Calculated properties

Crystal; Symmetry; Case; Method; Remark; Result; experimental value
WReS4; P-6m2; on the lattice of WReSe4; DFT (PBE); -; density of states within about 0.2 eV of the Fermi level 0.440 states/eV per atom; -
Y5Al2N7; R-3m; on the lattice of Sc5Al2N7; DFT (PBE); -; "mean distance to the nearest neighbour 2.188 Å; mean distance from the Y site to its 6 nearest neighbours 2.260 Å"; -
wurtzite AlAs; -; +3% shear strain between [0001] and [11-20]; GW (G₀W₀@PBEsol); doubtful: the k-points may have missed a band edge, or a crossing of bands; theoretical band gap 2.27 eV; unstrained AlAs (zincblende, F-43m): band gap 2.15 eV (298 K)
YAlGa4N6; Cm; -; SevenNet-l3i5 (machine-learned potential); without LO-TO splitting; top optical phonon 666 cm⁻¹; -
CdBeSeTe; P3m1; -; DFT (PBEsol); -; theoretical band gap 0.46 eV; -
WNb6; Fmmm; +2.4% uniaxial strain along [100], other dimensions held; DFT (PBEsol); -; "mean distance to the nearest neighbour 2.800 Å; shortest distance from W to its first shell of neighbours 2.782 Å; longest distance from W to its first shell of neighbours 2.814 Å"; -
Ti6NbN7; R-3m; at 9 GPa; r2SCAN meta-GGA; -; density of states within about 0.4 eV of the Fermi level 0.399 states/eV per atom; -
Pb2SiSe4; P21/c; -; r2SCAN meta-GGA; -; theoretical band gap 2.09 eV; -
Mg3CdZn2O6; Cm; +2.4% biaxial strain in the (001) plane; DFT (PBEsol); -; theoretical smallest direct gap 1.530 eV; -
BaTlSiH; P3m1; -; GW (G₀W₀@PBE); -; theoretical smallest direct gap 0.287 eV; -
In2Ga2SSe3; P3m1; -; GW (G₀W₀@PBEsol); -; theoretical smallest direct gap 0.984 eV; -
TiRhPdSn; F-43m; at 15 GPa; SCAN; -; "density of states within about 0.2 eV of the Fermi level 0.718 states/eV per atom; mean Fermi velocity 2.986 10⁵ m/s"; -
KFeF3; P4/mmm; +1.5% shear strain between [001] and [110]; DFT (PBEsol); -; net moment 0.00 μB per atom; -
ordered Sn0.625Ge0.375O; Cm; at 1 GPa; rev-vdW-DF2; -; volume 16.2 Å³ per atom; -
HfGeO4; P-421m; +2.4% biaxial strain in the (001) plane; MACE-MPA-0 (machine-learned potential); -; "energy relative to the unstrained cell 11.71 meV/atom; mean in-plane stress, positive in tension 6.770 GPa"; -
InGaAl2O6; Cm; +4.5% biaxial strain in the (100) plane, other dimensions held; DFT (PBEsol); -; mean electron mass 0.26 electron masses; -
Cs2KCo2F9; P63/mmc; -; PBE+U; -; "lattice constant a 6.216 Å; lattice constant c 15.11 Å"; -
Mg2InVO6; Cc; +3% biaxial strain in the (001) plane, other dimensions held; SCAN; -; theoretical band gap 2.24 eV; -
IrCo3Si4; R3; -3% biaxial strain in the (0001) plane, other dimensions held; MACE-MPA-0 (machine-learned potential); -; lowest optical phonon at the zone centre (negative if imaginary) 164.1 cm⁻¹; -
Rb3As5O9; P31m; on the lattice of Cs3As5O9; HSE06 hybrid DFT; -; theoretical band gap 4.23 eV; -
LiInPCl; R3m; at 8 GPa; GW (G₀W₀@PBE); -; theoretical band gap 1.08 eV; -
Fe4OF7; Pc; -; r2SCAN meta-GGA; -; largest spin moment on one atom 3.990 μB; -
ordered Cd0.5Zn0.5O; P3m1; +0.75% biaxial strain in the (0001) plane; r2SCAN meta-GGA; -; theoretical smallest direct gap 0.380 eV; -
TaWTe8; P422; -; r2SCAN meta-GGA; -; volume 30.1 Å³ per atom; -